According to HSE06 ΔSCF on r²SCAN geometries, a Ga atom (neighbours O at 1.95, 1.98, 2.07, 2.12 and 2.13 Å; H at 1.71 Å; nearest metal Ga at 2.69 Å; 1.71 Å from the defect) at an O vacancy holding two H (charge 0; as two H on metals; the missing O was bonded to 3 Ga; nearest metals Ga at 1.7 Å, Ga at 1.9 Å, Ga at 2.1 Å, Zn at 2.9 Å and Ga at 3.0 Å) in amorphous gallium zinc oxide with an atomic Ga:Zn ratio of 5:1 (remark: not checked against measurements; a learned potential made the glass) has a Ga 2p BE shift vs. mean Ga BE of the defect-free film of -0.24 eV.
At the BEEF-vdW on rev-vdW-DF2 geometries level, an ordered monolayer of the amine C6H7N (R-NH2 → RNH2*, R = phenyl) on bare Cu(110) (4.46 molecules per nm², 2 per cell) (remark: not checked against measurements) shows a Φ<sub>bare</sub> of 4.66 eV.
At the r²SCAN+rVV10 on rescaled rev-vdW-DF2 geometries level, the Sc-terminated ScSi(010) surface with one Sc atom at 2.6 Å depth replaced by Ga (setting with b > a > c) (remark: the same calculation in rev-vdW-DF2 missed its lab check on pure metals; run without spin, though it may be magnetic) shows a reaction energy of Ga-for-Sc substitution by GaH<sub>3</sub> gas, with 3/2 H<sub>2</sub>(g) and solid Sc as by-products of 1.55 eV.
At the PW6B95-D3(BJ)//ωB97X-D3(BJ) level, the gas-phase reaction MoCp2 + C6H5OH → MoH(OC6H5)Cp2 (second reactant: a molecular model of a phenolic hydroxyl; surface modeled: an oxidised carbon mask, or a resist) (remark: not checked against measurements) shows a ΔH‡(298 K) relative to separated reactants on the singlet surface of 28.0 kJ mol⁻¹.
At the r²SCAN level, Hf diffusing by the vacancy mechanism in nickel monoaluminide in Pm-3m, cubic (starting from an Hf_Ni–V_Ni pair, whose minimum-energy arrangement puts Hf on the Al sublattice) shows a Bader charge on Hf in the most stable configuration of 1.43 e, a local magnetic moment on Hf in the most stable configuration of 0 μ_B, a ΔV<sub>rel</sub> (ground state) of 12.1 Å3, a shortest Hf-Ni distance in the lowest-energy state of 2.52 Å and a shortest Hf-Al distance in the lowest-energy state of 2.74 Å.
At the PBEsol ΔSCF on HSE06 geometries level, an N atom (bonded to 4 Ga at 1.94 to 1.96 Å; 3.2 Å from the defect's centre; 3.5 Å into the GaN from the interface at the N face (000-1) of GaN) at an N vacancy (charge 0; spin moment 1 μB; 3.6 Å into the GaN from the interface at the N face (000-1) of GaN) in a stack of pseudomorphic Al0.25Ga0.75N on GaN(0001) (remark: atoms' shifts narrowly missed their lab check; one small model of the interface; the alloy is an ordered stand-in) shows a contribution of initial-state effects to the nitrogen 1s XPS shift compared with the same atom without the defect of 0.03 eV and a final-state contribution to the N 1s core-level shift relative to the same atom without the defect of -0.16 eV.
At the r²SCAN level, a complex of an Y substitutional on Ge and a H interstitial in alpha-quartz germanium(IV) oxide in P3<sub>1</sub>21, trigonal (charge 0, C1 symmetry, local vibrational mode: the 2nd highest of 4, a bend or wag of H across its bond to O) shows a ¹⁶O → ¹⁸O isotope shift of the harmonic frequency for an O atom 0.98 Å from the defect H atom of -4.4 1/cm.
According to PBEsol ΔSCF on r²SCAN+rVV10 geometries, a C atom (in C6H16NSi; bonded to 3 H and C; one of 4 alike) of reacted SiH3(NiPr2) (split into C6H16NSi (on Hf and O) and H (on Hf)) on pristine monoclinic HfO<sub>2</sub>(001) (adsorbate coverage of 0.95 per nm²) (remark: not checked against measurements; the surface is metastable, as it has a lower form; other products may be lower) has a C 1s binding energy minus that of C bonded to 3 H and C in gaseous SiH<sub>3</sub>(NiPr<sub>2</sub>) of -0.06 eV.
According to ωB97M-V//ωB97X-D3(BJ), gaseous Cr(CO)3(NH3) (name: amminetricarbonylchromium) (remark: not checked against measurements; a ground state's spin is unsure) has an adiabatic ionisation potential (AIP) of 5.54 eV.
According to r²SCAN on r²SCAN+rVV10 geometries, strontium substituted for hafnium at the head-to-tail 90° domain wall on the (011) plane of HfO<sub>2</sub> (space group Pca2_1) (twin wall (a,b,c) → (a,c,b), defect of charge -2 at fractional coordinates (0, 0, 0) of the nonpolar parent phase, one per 74 Å² of wall, no oxygen leaves its cation tetrahedron as the wall moves) (remark: not checked against measurements; the periodic cell distorts the wall's potential step; the wall slides freely from some places; uncorrected for its images' field, which can attract the wall) has an overall activation energy for the domain wall to cross the defect, easier direction of 0.410 eV and an overall migration barrier of the domain wall past the defect in the harder direction of 0.594 eV.
At the ωB97X-D3(BJ) level, the reactant complex of the gas-phase ligand exchange Ir(EtCp)(cod) + AlCl3 → Ir(cod)Cl + Al(EtCp)Cl2 (singlet; cod: 1,5-cyclooctadiene) shows a H-Al Mayer bond order (extra bond between the reactants) of 0.15 and a Hirshfeld group charge Q of the atoms originating from the first reactant of 0.31 e.
At the HSE06 on r²SCAN+rVV10 geometries level, yttrium- and gadolinium-doped Pca2_1 HfO<sub>2</sub> with the two dopants on 6.25% and 6.25% of the cation sites respectively and 3.12% of the O sites vacant for charge compensation (σ = 0, Hf<sub>28</sub>Y<sub>2</sub>Gd<sub>2</sub>O<sub>62</sub> SQS (one configuration), homogeneous P reversal through Pbcm, O anions traversing the metal planes) (remark: not checked against measurements) shows an activation barrier for ferroelectric switching of 204.7 meV per formula unit.
According to DD-r²SCAN, a Ge substitutional on Zn in cubic zinc telluride (most stable geometry for each charge state) (remark: not checked against measurements) has a trap level E<sub>t</sub> − E<sub>v</sub> (+/0) of 0.93 eV, a rate of change with pressure of E<sub>T</sub> − E<sub>V</sub> for the (+1/0) level of 19 meV/GPa and a shift per unit pressure of the (+1/0) trap depth measured from the conduction band edge, E<sub>C</sub> − E<sub>T</sub> of 86 meV/GPa.
According to r²SCAN, Pd diffusing by the vacancy mechanism in molybdenum mononitride in Pnma, orthorhombic (on the Mo site, paired with a V_Mo, axes b < c < a) (remark: not checked against measurements; the perfect host can distort, which makes this less sure; a structure wasn't relaxed in its final electronic state; activation energies built on it missed their lab check) has an E<sub>m</sub> along [010] of 2.62 eV, an upper bound on the 3D migration barrier of 2.98 eV and an E<sub>saddle</sub>,max (solute hops) − E<sub>min</sub> (solute–vacancy pair) of 0.95 eV.
According to r²SCAN, Ta solute in rhodium aluminide in Pm-3m, cubic (chemical-potential range limited by precipitation of the pure elements or by vacancies forming spontaneously, without other compounds as competing phases) (remark: this method missed its lab check; this route is in doubt) has an equilibrium activation energy Q for diffusion via Rh vacancies in the Rh-rich limit, measured from its lowest-energy site of 8.83 eV and an equilibrium activation energy for diffusion by the Rh vacancy mechanism, relative to its most stable site (Al-rich limit) of 3.53 eV.
According to r²SCAN with HSE06 band edges, a Ca substitutional on Ti in anatase titanium(IV) oxide (remark: a further charge may be stable) has a max. stable charge state q of 0.00 e.
According to rev-vdW-DF2, an ordered monolayer of the amine C10H6F17N (R-NH2 → RNH2*, R = 1H,1H,2H,2H-perfluorodecyl) on Ru(0001) (clean surface) (packing density 2.65 molecules/nm², 1 per supercell) (remark: not checked against measurements) has a SAM formation energy per molecule vs the unfunctionalized surface and gas-phase precursor (negative if exothermic) of -1.94 eV, a reaction energy per unit area relative to the uncoated surface and gas-phase molecules (negative = favorable) of -5.1 eV/nm² and a Φ<sub>bare</sub> of 5.35 eV.
At the r²SCAN ΔSCF on r²SCAN+rVV10 geometries level, an O atom (in C5H7O2; bonded to C, and to Ir of the surface; O-C 1.25 Å, O-surface Ir 2.14 Å) of the adsorbed product of the step Cu(acac)2 → Cu(acac)* + acac* on adsorbate-free Ir (111) facet (adsorbate coverage of 0.98 per nm²) (remark: its lab check passed, but had no case like this; the product may have lower forms) shows an O 1s BE (vs. E<sub>F</sub>, one-point calibration to experiment) of 531.30 eV.
According to binary-encounter-Bethe (BEB) theory on Hartree-Fock orbitals with an ωB97M-V threshold, gaseous PbF3 (name: lead trifluoride) (remark: this method missed its lab check; too low, as an outer core shell is left out) has a peak electron-impact TICS of 5.83 Å².
At the HSE06 level, a complex of a Ga-on-As antisite and a N substitutional on As in cubic gallium monoarsenide (charge +1, spin 1/2, about C1 symmetry, nucleus: Ga with 3 As at 2.43 to 2.45 Å and 1 Ga at 2.56 Å, 2.56 Å from the atom with the most spin) (remark: the isotropic part lacks core polarization) shows a Fermi contact term for ⁶⁹Ga of 218 MHz and a ⁶⁹Ga anisotropic hyperfine parameter b (A∥ = a + 2b) of 65.0 MHz.
At the transition-state theory with Eckart tunneling on ωB97M-V//ωB97X-D3(BJ) level, the protonolysis reaction In(CH<sub>3</sub>)<sub>2</sub>I(g) + HI(g) → In(CH<sub>3</sub>)I<sub>2</sub>(g) + CH<sub>4</sub>(g) (remark: this method missed its lab check on rates) shows a log10 of the fraction of collisions leading to reaction at 100 °C (high-pressure limit) of -9.3, a log10 of the fraction of collisions leading to reaction at 200 °C (high-pressure limit) of -8.2, a log10 of the fraction of collisions leading to reaction at 300 °C (high-pressure limit) of -7.4 and a log10 of the fraction of collisions leading to reaction at 400 °C (high-pressure limit) of -6.8.
At the r²SCAN+rVV10 with HSE06 band edges level, a Pt interstitial in B3 aluminium antimonide (under the most favourable growth conditions for the dopant, Δμ_Pt = -1.91 eV relative to the elemental phase) (remark: a lower state may be missing; not checked against measurements) shows a defect formation energy of the 0 charge state for E<sub>F</sub> at the valence band edge of 2.51 eV, a defect formation energy of the -1 charge state for E<sub>F</sub> at the valence band edge of 4.04 eV, a defect formation energy of the -2 charge state for E<sub>F</sub> at the valence band edge of 5.44 eV and an energy of defect formation with the Fermi level at the gap centre of 2.51 eV.
At the r²SCAN on HSE06 geometries level, an Os substitutional on Ga in wurtzite gallium mononitride (charge +3, spin 1, about C3v symmetry, nucleus: Ga with 4 N at 1.91 to 2.09 Å, 3.24 Å from the atom with the most spin, mean of 3 alike) (remark: the isotropic part lacks core polarization; in a test radical the isotropic part was over 25% off the all-electron value) shows a Fermi contact term for ⁶⁹Ga of 25.9 MHz and a ⁶⁹Ga anisotropic hyperfine parameter b (A∥ = a + 2b) of 4.19 MHz.
According to HSE06, a Fe substitutional on Sn in tetragonal rutile tin(IV) oxide (most stable geometry for each charge state) (remark: not checked against measurements) has a relaxation volume ΔV<sub>rel</sub> of the +1 charge state, Fermi energy at the valence band edge of -9.6 Å3 and a relaxation volume (charge state +1, electron reservoir at the CBM) of -0.8 Å3.